{"formula": "orthorhombic DyCo2NiB2", "sg": "Cmmm, no. 65", "xc": "r²SCAN", "remark": "4f moments left out", "magnetic moment [μ_B/atom]": 0.00}
{"formula": "triclinic CaBi2ThO6", "sg": "P-1, no. 2", "xc": "r²SCAN", "magnetic moment [μ_B/atom]": 0.00}
{"formula": "tetragonal NdMnSbO", "sg": "P4/nmm, no. 129", "xc": "r²SCAN", "remark": "4f moments left out", "magnetic moment [μ_B/atom]": 0.00}
{"formula": "monoclinic PbTiO4", "sg": "P2/c, no. 13", "xc": "r²SCAN", "magnetic moment [μ_B/atom]": 0.00}
{"formula": "cubic BaPdAs", "sg": "P213, no. 198", "xc": "r²SCAN", "magnetic moment [μ_B/atom]": 0.00}
{"formula": "NiAs-type VP", "xc": "r²SCAN", "magnetic moment [μ_B/atom]": 0.00}
{"formula": "orthorhombic Ba5Te2O11", "sg": "Immm, no. 71", "xc": "r²SCAN+rVV10", "magnetic moment [μ_B/atom]": 0.00}
{"formula": "Ti3Cd2", "sg": "P-3m1", "xc": "r²SCAN", "remark": "the magnetic order is undecided", "magnetic moment [μ_B/atom]": 0.00}
{"formula": "zinc-blende ScP", "xc": "r²SCAN+rVV10", "magnetic moment [μ_B/atom]": 0.00}
{"formula": "orthorhombic TbNi2B6", "sg": "Cmmm, no. 65", "xc": "GGA-PBEsol", "remark": "4f moments left out", "magnetic moment [μ_B/atom]": 0.00}
{"formula": "Ba3AuH5", "sg": "Cmcm", "xc": "r²SCAN", "magnetic moment [μ_B/atom]": 0.00}
{"formula": "trigonal In2Zr4N5", "sg": "P-3m1, no. 164", "xc": "r²SCAN", "magnetic moment [μ_B/atom]": 0.00}
{"formula": "cubic LuIn3", "sg": "Pm-3m, no. 221", "xc": "GGA-PBE", "magnetic moment [μ_B/atom]": 0.00}
{"formula": "trigonal Sr2SeCl2", "sg": "P-3m1, no. 164", "xc": "r²SCAN+rVV10", "magnetic moment [μ_B/atom]": 0.00}
{"formula": "rhombohedral LiCaH3", "sg": "R-3c, no. 167", "xc": "r²SCAN", "magnetic moment [μ_B/atom]": 0.00}
{"formula": "rock-salt AgCl", "xc": "r²SCAN+rVV10", "magnetic moment [μ_B/atom]": 0.00}